Calculated properties

DFT-PBE gives AgInPCl [P3m1] a single-crystal elastic constant C13 of 25.48 GPa, a single-crystal elastic constant C33 of 70.08 GPa and a single-crystal elastic constant C44 of 12.40 GPa. DFT-PBE predicts that Ag₃Cl₂Br [I4/mmm] has a single-crystal elastic constant C13 of 30.34 GPa, a single-crystal elastic constant C33 of 62.65 GPa, a single-crystal elastic constant C44 of 3.38 GPa, a Poisson's ratio from the Hill-averaged bulk and shear moduli of 0.423, a speed of sound (longitudinal, polycrystalline) of 2.955 km s⁻¹ and a speed of sound (shear waves, polycrystal) of 1.081 km s⁻¹. DFT-PBEsol predicts that InAlO₃ [R-3c] has a single-crystal elastic constant C13 of 95.48 GPa, a single-crystal elastic constant C33 of 304.4 GPa, a single-crystal elastic constant C44 of 93.04 GPa, a Poisson's ratio from the Hill-averaged bulk and shear moduli of 0.328, a speed of sound (longitudinal, polycrystalline) of 6.868 km s⁻¹ and a speed of sound (shear waves, polycrystal) of 3.474 km s⁻¹. DFT-PBE predicts that B₃PAsSb [P3m1] has a single-crystal elastic constant C13 of 37.36 GPa, a single-crystal elastic constant C33 of 312.2 GPa, a single-crystal elastic constant C44 of 101.0 GPa, a Poisson's ratio from the Hill-averaged bulk and shear moduli of 0.154, a hardness (Vickers, empirical estimate) of 16.83 GPa and a speed of sound (longitudinal, polycrystalline) of 7.456 km s⁻¹. rev-vdW-DF2 predicts that tetragonal PbTiO3 [P4mm] has a single-crystal elastic constant C13 of 72.60 GPa, a single-crystal elastic constant C33 of 51.67 GPa, a single-crystal elastic constant C44 of 58.28 GPa, a Poisson's ratio from the Hill-averaged bulk and shear moduli of 0.252, a speed of sound (longitudinal, polycrystalline) of 4.285 km s⁻¹ and a speed of sound (shear waves, polycrystal) of 2.467 km s⁻¹. In the lab, it shows a C13 of 70 GPa (tetragonal), a C33 of 66 GPa (tetragonal), a C44 of 65 GPa (single crystal, Brillouin scattering) and a Poisson's ratio of 0.2 (tetragonal perovskite). DFT-PBEsol predicts that CuAu-ordered GaAs₀.₅Sb₀.₅ [P-4m2] (remark: doubtful) has a single-crystal elastic constant C13 of 41.57 GPa, a single-crystal elastic constant C33 of 93.27 GPa and a single-crystal elastic constant C44 of 42.26 GPa. DFT (LDA) gives Mg3SeTe2 [P3m1] a single-crystal elastic constant C13 of 29.39 GPa, a single-crystal elastic constant C33 of 68.59 GPa and a single-crystal elastic constant C44 of 10.99 GPa. GFN1-xTB (tight binding) predicts that WMoS₂Se₂ [P-6m2] has a single-crystal elastic constant C13 of 11.92 GPa, a single-crystal elastic constant C33 of 78.15 GPa and a single-crystal elastic constant C44 of 9.30 GPa. DFT-PBEsol predicts that GeCuPF [P4/mmm] has a single-crystal elastic constant C13 of 51.48 GPa, a single-crystal elastic constant C33 of 322.4 GPa, a single-crystal elastic constant C44 of 27.16 GPa, a Poisson's ratio from the Hill-averaged bulk and shear moduli of 0.282, a speed of sound (longitudinal, polycrystalline) of 5.491 km s⁻¹ and a speed of sound (shear waves, polycrystal) of 3.025 km s⁻¹. PBE+D3(BJ) predicts that ScSbSe₂Te [R3m] has a single-crystal elastic constant C13 of 19.12 GPa, a single-crystal elastic constant C33 of 52.53 GPa, a single-crystal elastic constant C44 of 19.87 GPa and a Poisson's ratio from the Hill-averaged bulk and shear moduli of 0.252. DFT (LDA) predicts that MgHgS2 [R3m] has a single-crystal elastic constant C13 of 42.42 GPa, a single-crystal elastic constant C33 of 88.77 GPa and a single-crystal elastic constant C44 of 14.22 GPa. DFT-PBEsol gives ordered Cd₀.₈Zn₀.₂Te [R3m] a single-crystal elastic constant C13 of 29.59 GPa, a single-crystal elastic constant C33 of 75.68 GPa, a single-crystal elastic constant C44 of 13.87 GPa, a Poisson's ratio from the Hill-averaged bulk and shear moduli of 0.338, a speed of sound (longitudinal, polycrystalline) of 3.374 km s⁻¹ and a speed of sound (shear waves, polycrystal) of 1.668 km s⁻¹. DFT-PBE predicts that CuO [P42/mmc] has a single-crystal elastic constant C13 of 119.4 GPa, a single-crystal elastic constant C33 of 329.9 GPa and a single-crystal elastic constant C44 of 2.82 GPa. DFT-PBEsol gives CdHgTe2 [P4/mmm] a single-crystal elastic constant C13 of 34.56 GPa, a single-crystal elastic constant C33 of 104.5 GPa, a single-crystal elastic constant C44 of 16.12 GPa, a Poisson's ratio from the Hill-averaged bulk and shear moduli of 0.329, a speed of sound (longitudinal, polycrystalline) of 3.177 km s⁻¹ and a speed of sound (shear waves, polycrystal) of 1.604 km s⁻¹. DFT-PBEsol gives stannite Cu2ZnGeS4 [I-42m] a single-crystal elastic constant C13 of 71.09 GPa, a single-crystal elastic constant C33 of 115.6 GPa and a single-crystal elastic constant C44 of 50.30 GPa. DFT-PBEsol gives YInAlN₃ [P3m1] a single-crystal elastic constant C13 of 98.29 GPa, a single-crystal elastic constant C33 of 381.3 GPa and a single-crystal elastic constant C44 of 91.48 GPa. DFT (LDA) gives AgCu₅Cl₆ [P3m1] a single-crystal elastic constant C13 of 62.10 GPa, a single-crystal elastic constant C33 of 111.6 GPa, a single-crystal elastic constant C44 of 9.21 GPa, a Poisson's ratio from the Hill-averaged bulk and shear moduli of 0.427, a speed of sound (longitudinal, polycrystalline) of 4.123 km s⁻¹ and a speed of sound (shear waves, polycrystal) of 1.473 km s⁻¹. DFT-PBE gives TiSiC₂ [P6₃mc] a single-crystal elastic constant C13 of 116.7 GPa, a single-crystal elastic constant C33 of 256.9 GPa, a single-crystal elastic constant C44 of 53.78 GPa, a Poisson's ratio from the Hill-averaged bulk and shear moduli of 0.309, a speed of sound (longitudinal, polycrystalline) of 8.954 km s⁻¹ and a speed of sound (shear waves, polycrystal) of 4.710 km s⁻¹. PBE+D3 predicts that ordered In₀.₅Ga₀.₅S [P-6m2] has a single-crystal elastic constant C13 of 13.84 GPa, a single-crystal elastic constant C33 of 33.60 GPa, a single-crystal elastic constant C44 of 12.40 GPa and a Poisson's ratio from the Hill-averaged bulk and shear moduli of 0.243. DFT-PBEsol gives Al3SbAs2 [I-4m2] a single-crystal elastic constant C13 of 48.96 GPa, a single-crystal elastic constant C33 of 95.90 GPa, a single-crystal elastic constant C44 of 44.82 GPa, a Poisson's ratio from the Hill-averaged bulk and shear moduli of 0.271, a hardness (Vickers, empirical estimate) of 5.315 GPa and a speed of sound (longitudinal, polycrystalline) of 5.341 km s⁻¹. DFT-PBEsol predicts that Al3PAsSb [P3m1] has a single-crystal elastic constant C13 of 36.48 GPa, a single-crystal elastic constant C33 of 134.9 GPa, a single-crystal elastic constant C44 of 31.41 GPa, a Poisson's ratio from the Hill-averaged bulk and shear moduli of 0.272, a hardness (Vickers, empirical estimate) of 5.494 GPa and a speed of sound (longitudinal, polycrystalline) of 5.724 km s⁻¹. DFT-PBEsol gives Pb2HfTiO6 [P4mm] a single-crystal elastic constant C13 of 88.72 GPa, a single-crystal elastic constant C33 of 149.0 GPa, a single-crystal elastic constant C44 of 31.28 GPa, a Poisson's ratio from the Hill-averaged bulk and shear moduli of 0.325, a speed of sound (longitudinal, polycrystalline) of 4.648 km s⁻¹ and a speed of sound (shear waves, polycrystal) of 2.366 km s⁻¹. DFT-PBE predicts that Tl3I2Br [P-6m2] has a single-crystal elastic constant C13 of 11.92 GPa, a single-crystal elastic constant C33 of 25.98 GPa and a single-crystal elastic constant C44 of 8.33 GPa. DFT-r2SCAN predicts that PbCuPF [P4/mmm] has a single-crystal elastic constant C13 of 34.45 GPa, a single-crystal elastic constant C33 of 319.1 GPa, a single-crystal elastic constant C44 of 19.20 GPa, a Poisson's ratio from the Hill-averaged bulk and shear moduli of 0.294, a speed of sound (longitudinal, polycrystalline) of 3.943 km s⁻¹ and a speed of sound (shear waves, polycrystal) of 2.131 km s⁻¹. DFT-PBEsol predicts that CdZrO₃ [R3c] has a single-crystal elastic constant C13 of 127.4 GPa, a single-crystal elastic constant C33 of 206.9 GPa and a single-crystal elastic constant C44 of 69.72 GPa. DFT-PBE predicts that ordered AlP₀.₆As₀.₄ [I-4m2] has a single-crystal elastic constant C13 of 56.13 GPa, a single-crystal elastic constant C33 of 115.7 GPa, a single-crystal elastic constant C44 of 56.41 GPa, a Poisson's ratio from the Hill-averaged bulk and shear moduli of 0.258, a hardness (Vickers, empirical estimate) of 6.654 GPa and a speed of sound (longitudinal, polycrystalline) of 6.869 km s⁻¹. DFT (LDA) gives Cs₂RbTaS₈ [I-42m] a single-crystal elastic constant C13 of 9.83 GPa, a single-crystal elastic constant C33 of 45.08 GPa and a single-crystal elastic constant C44 of 7.05 GPa. DFT-PBEsol gives Na [P6₃/mmc] a single-crystal elastic constant C13 of 3.23 GPa, a single-crystal elastic constant C33 of 15.31 GPa, a single-crystal elastic constant C44 of 2.21 GPa, a Poisson's ratio from the Hill-averaged bulk and shear moduli of 0.354 and a speed of sound (longitudinal, polycrystalline) of 3.247 km s⁻¹. Experimentally, Na (bcc, Im-3m) has a Poisson's ratio of 0.315 (90 K) and a longitudinal speed of sound of 3310 m/s. DFT-PBE gives InYAl₂N₄ [P3m1] a single-crystal elastic constant C13 of 92.41 GPa, a single-crystal elastic constant C33 of 271.1 GPa, a single-crystal elastic constant C44 of 23.64 GPa, a Poisson's ratio from the Hill-averaged bulk and shear moduli of 0.353, a speed of sound (longitudinal, polycrystalline) of 6.516 km s⁻¹ and a speed of sound (shear waves, polycrystal) of 3.103 km s⁻¹. DFT-r2SCAN gives Al₂NP [P-4m2] a single-crystal elastic constant C13 of 103.5 GPa, a single-crystal elastic constant C33 of 158.3 GPa, a single-crystal elastic constant C44 of 86.20 GPa, a Poisson's ratio from the Hill-averaged bulk and shear moduli of 0.270, a hardness (Vickers, empirical estimate) of 10.89 GPa and a speed of sound (longitudinal, polycrystalline) of 9.041 km s⁻¹. DFT-PBEsol predicts that HfZn₂Ge [P4/mmm] has a single-crystal elastic constant C13 of 79.28 GPa, a single-crystal elastic constant C33 of 157.9 GPa, a single-crystal elastic constant C44 of 63.40 GPa, a Poisson's ratio from the Hill-averaged bulk and shear moduli of 0.280, a speed of sound (longitudinal, polycrystalline) of 4.420 km s⁻¹ and a speed of sound (shear waves, polycrystal) of 2.443 km s⁻¹. DFT-PBE gives SrReH₉ [P6₃/mmc] a single-crystal elastic constant C13 of 23.02 GPa, a single-crystal elastic constant C33 of 83.61 GPa and a single-crystal elastic constant C44 of 15.58 GPa.